Simulation summary

peroxide-type STH defect (q = +2) in a-InGaZnO4 (low density, 5.53 g cm⁻³), Fermi level at the conduction band minimum, against the perfect film
functional: hybrid DFT (HSE06)
remark: a learned potential made the glass; not checked against measurements, and a related check on crystals missed
standard deviation over sites at the top of the valence band of the formation energy (charge +2): 0.35 eV